According to r2SCAN+rVV10, a top Zn atom (originally bonded to 3 O) carrying 1 SCH3 (the surface has 1 H on its O atoms) on clean wurtzite ZnO(101̄0) surface (1.34 nm² surface cell) has a Bader atomic charge of Zn of 1.20 e, a Q_Bader(ligands, total) of -0.42 e, an outward atomic displacement of Zn of 0.43 Å, a shortest Zn-surface bond distance, d_min of 1.95 Å and a number of surface bonds retained by the Zn atom of 3.